Calculated properties

compound & case & theory & remark & average length of the bonds undergoing the stretching vibration [Å] \\
\hline
(101)-oriented alpha-cristobalite SiO$_{2}$ with 4.9 Q3 Si-OH surface sites per nm² & band of the Si-O stretch of OH bonded to Si (mixed with the motion of the slab's own bonds; the 2nd highest in wavenumber of 3 such; one mode per cell) at the reacting site after the step O-H* + Si(nPr)(OMe)3 → O-Si(nPr)(OMe)2* + MeOH, 1.6 nm² surface cell & rev-vdW-DF2 & the product may have lower forms & 1.633 \\
H-passivated Si(001)-2×1 & band of the Si-H stretch of SiH2 bonded to two Si (the lower in wavenumber of 2 such; one mode per cell) at the reacting site before the step H* + H* → H2(g) (with one atom from each of two neighbouring top atoms that aren't dimerised (SiH-H and GeH-H); each site atom also has an outer H), 2.4 nm² surface cell & GGA-PBEsol & - & 1.509 \\